Compound & Symmetry & Functional & Remark & Result \\
\hline
Th7B2C3 & P2/m & r²SCAN & - & energy of formation -0.34 eV/atom \\
F₆FeK₃ & Fm3̄m & r2SCAN+U & the magnetic order is undecided & net moment 0.00 μB/atom \\
GaLuPt & P6̄2m & r²SCAN & - & energy of formation -1.17 eV/atom \\
O₅RuV & Cmc2₁ & r2SCAN+U & - & density 3.68 g/cm³; energy above competing phases 11 meV/atom \\